monoclinic zirconium tetrabromide (P2/c), (001) biaxial strain, ε = -3% by rev-vdW-DF2 (remark: doubtful) → orientationally averaged effective hole mass (harmonic average) 1.186 mₑ
cubic BYNO (Fm3̄m), (111) biaxial strain, ε = -2% by LAK → orientationally averaged effective hole mass (harmonic average) 1.502 mₑ, E_strained − E_unstrained 10.74 meV per atom, average in-plane stress (tensile positive) -5.392 GPa
Mo2S3Se (P3m1), +3.6% uniaxial strain along [1-100] by PBE+D3(BJ) → orientationally averaged effective hole mass (harmonic average) 0.705 mₑ, E_strained − E_unstrained 13.54 meV per atom, uniaxial stress σ (positive in tension) 6.729 GPa
rhombohedral Sc₂InAlN₄ (R3̄m) by DFT-PBE → orientationally averaged effective hole mass (harmonic average) 0.651 mₑ